Simulation summary

compound  symmetry  functional  remark  result
Lu2InGaN4  Amm2  LDA  without LO-TO splitting  top optical phonon 623 cm⁻¹
KLi2P  R-3m  PET-OMAD-S+D3(BJ) (machine-learned potential)  -  shear modulus (Hill average) 21.80 GPa; Young's modulus (Hill average) 50.62 GPa; elastic constant C11 89.98 GPa; elastic constant C12 12.62 GPa; elastic constant C13 2.52 GPa; elastic constant C33 34.94 GPa